* AgBi4Cu3O4S4 [P-42m]: r2SCAN+rVV10 shear modulus of elasticity 31 GPa, tensile modulus 84 GPa
* tantalum carbosulfide [R-3m, no. 166]: LDA shear modulus of elasticity 53 GPa, tensile modulus 130 GPa
* Sr9Mg4AgBi9 [Pmc21]: r2SCAN+rVV10 shear modulus of elasticity 22 GPa, tensile modulus 54 GPa
* SrPtH4 [Immm, no. 71]: r2SCAN+rVV10 shear modulus of elasticity 21 GPa, tensile modulus 54 GPa
* KFePtO4 [Pmc2_1, no. 26]: r2SCAN+U shear modulus of elasticity 77 GPa, tensile modulus 197 GPa
* CaZn2As2 [P-3m1, no. 164]: r2SCAN shear modulus of elasticity 41 GPa, tensile modulus 102 GPa
* Rh3Sn2Si [P-62m]: r2SCAN shear modulus of elasticity 68 GPa, tensile modulus 178 GPa
* Sc2MoB5 [Cmcm]: r2SCAN shear modulus of elasticity 216 GPa, tensile modulus 493 GPa
* KBa5Ru2H12OF [P4/m, no. 83]: r2SCAN shear modulus of elasticity 27 GPa, tensile modulus 69 GPa
* IrTe3 [Pca2_1, no. 29]: r2SCAN+rVV10 shear modulus of elasticity 49 GPa, tensile modulus 121 GPa
* Li7Mg6Pd6AgSn7 [R3, no. 146]: r2SCAN+rVV10 shear modulus of elasticity 39 GPa, tensile modulus 101 GPa
* β′-molybdic anhydride [P2_1/c, no. 14]: r2SCAN+U shear modulus of elasticity 42 GPa, tensile modulus 90 GPa
* molybdenum tetraboride [Immm, no. 71]: r2SCAN shear modulus of elasticity 254 GPa, tensile modulus 588 GPa
* Au2SiTe3 [Cmc2_1, no. 36]: r2SCAN+rVV10 shear modulus of elasticity 18 GPa, tensile modulus 49 GPa
* Ba4Nb3O10 [I4/mmm, no. 139]: r2SCAN shear modulus of elasticity 74 GPa, tensile modulus 190 GPa
* WMoN [P4/nmm, no. 129]: r2SCAN shear modulus of elasticity 145 GPa, tensile modulus 381 GPa